Calculated properties

## Mo₂VSe₅Te (space group Cm), 2D sheet, 1 layer
HSE12s results
magnetic moment: 0.11 μB per atom

## TiV₂NiSi₂ (space group R3̄m), neutral vacancy on the Ti sublattice, 24-atom cell
r²SCAN results
mean density of states in a window of roughly ±0.4 eV centred on EF: 0.990 states/eV per atom

## GaAlNAs(110) surface (space group Pmn2₁), 12.6 Å film
PBEsol+D3(BJ) results
remark: doubtful: it includes the strain energy of another functional's geometry
surface formation energy: 1.31 J/m2

## Mg₂GeSiO₆(010) surface (space group P2₁/c), 10.1 Å film
MS0 results
E_vac − E_CBM: 3.15 eV

## TiMo₂Si₂C₅ (space group R3m), neutral vacancy on the Ti sublattice, 40-atom cell
r²SCAN results
mean density of states in a window of roughly ±0.4 eV centred on EF: 0.346 states/eV per atom

## Zr₂PtS₆ (space group C2/m)
r²SCAN+D3(BJ) results
V/N: 21.8 Å3/atom

## Ga₅As₃Se₃ (space group Pmm2)
HISS results
computed band gap Eg: 1.91 eV
measured: Ga2.5As1.5Se1.5 (alloy, sphalerite, F-43m): band gap = 1.6 eV (conductivity and Hall vs temperature)

## MgZr₃Rh₄(112̄0) surface (space group R3̄m), 6.8 Å film
r²SCAN results
surface formation energy: 1.61 J/m2

## m-lanthanum niobate, substitutional Mo impurity at the La site, 1 in 4
GGA-PBEsol results
net μ_spin per cell: 3 μB

## HfTiNi₂SiGe (space group Cm)
HSE results
V/N: 15.2 Å3/atom

## pyrite-type GeN₂, substitutional Mg impurity at the Ge site, 6.25% Mg
HSE results
computed largest spacing between adjacent energy levels near the Fermi level: 3.486 eV
computed HOMO-LUMO gap: 0.000 eV

## Cu₂CdSnS₃Se (space group Cm), neutral antisite S on the Se sublattice, 32-atom cell, from the pure elements
AM05 results
remark: doubtful: it includes the strain energy of another functional's geometry
formation energy: -0.02 eV

## Cr₂Rh₃Zn(101) surface (space group P4/mmm), 8.5 Å film
r²SCAN results
magnetic moment: 1.07 μB per atom

## In₂Al₂N₃P (space group Pm), neutral vacancy on the N sublattice (site 1 of 3), 32-atom cell, from the pure elements
r²SCAN+SOC results
remark: doubtful: it includes the strain energy of another functional's geometry
formation energy: 1.36 eV

## Nb₃VGa₂C₂(112̄0) surface (space group P3m1), 6.1 Å film
HSE results
electron work function: 3.57 eV

## Sc₂IrCoGa₄(010) surface (space group Amm2), 8.1 Å film
BLYP results
mean density of states in a window of roughly ±0.2 eV centred on EF: 0.725 states/eV per atom

## TiOsRuSi (space group F-43m), B substituting for Si, 1 in 8
r²SCAN results
a-axis length: 5.970 Å
average distance from the impurity site to the 8 nearest atoms: 2.565 Å
volume change per atom: -0.956 %

## Hf₂WTiO₈(010) surface (space group Imm2), 10.1 Å film
PET-OMat-S (machine-learned potential) results
surface formation energy: 0.79 J/m2

## InGa₂Te₄(101) surface (space group I4̄2m), 10.9 Å film
GGA-PBEsol results
E_vac − E_CBM: 4.56 eV

## ZnGaNO (space group Pmc21)
SevenNet-0 (machine-learned potential) results
V/N: 12.1 Å3/atom

## KLiCu₂Cl₄(010) surface (space group I222), 11.0 Å film
SevenNet-l3i5+D3(BJ) (machine-learned potential) results
surface formation energy: 0.24 J/m2

## Ba₂PrSbO₆(101̄0) surface (space group R3̄), 3.5 Å film
GGA-PBEsol results
surface formation energy: 0.91 J/m2

## BaMg₂S₃ (space group Immm)
WC results
remark: doubtful: it includes the strain energy of another functional's geometry
E_form: -1.80 eV atom⁻¹

## Au3InSbBi (space group P21/m)
GGA-PBEsol results
a-axis length: 7.400 Å
unit cell dimension b: 4.089 Å
lattice parameter c: 8.852 Å
ρ: 12.86 g/cm^3
mean nearest-neighbour (NN) spacing: 2.815 Å
interaxial angle β in the conventional cell: 91.70 deg